RhIr<sub>2</sub>Mg<sub>3</sub> in P4/mmm
functional: rVV10
volume: 15.5 Å³ per atom